Within r²SCAN, Ta6TiW5 [Immm, No. 71] is found to have an enthalpy of formation of -0.08 eV atom⁻¹.